The reaction [C4H9O3P]H* + HfCl4 → [C4H9O3P]HfCl3* + HCl at a full inhibitor layer of butylphosphonic acid (bound by BuPO3H2 + H* → PC4H10O3* + H2; 5.1 per nm²), less one molecule per cell, on silicon (100) surface, 2×1 dimer reconstruction, with one hydrogen atom on each dimer atom (supercell area of 1.18 nm²) was studied in HSE06-D3(BJ)//r2SCAN+rVV10 (remark: not checked against measurements; from a constrained structure, not a true saddle; the products lie above the transition state), where its transition-state energy (relative to the separated reactants) equals 0.09 eV.

surface-bound CH2NH on silicon-terminated NiSi2(111) was studied in r2SCAN+rVV10//rev-vdW-DF2 (remark: the same calculation in rev-vdW-DF2 missed its lab check), where its adsorption energy (negative if bound) equals -1.57 eV and its formation energy (against CH4(g), NH3(g) and H2(g)) equals 1.11 eV.